Calculated properties

Task: estimate the ωB97X-D3(BJ) result for the gas-phase protonolysis TS for PtF₆ + (CH₃)₃CNH₂ → Pt((CH₃)₃CNH)F₅ + HF (triplet path).
Answer: forming H–F bond length 0.97 angstrom and MBO of the forming H–F bond 0.84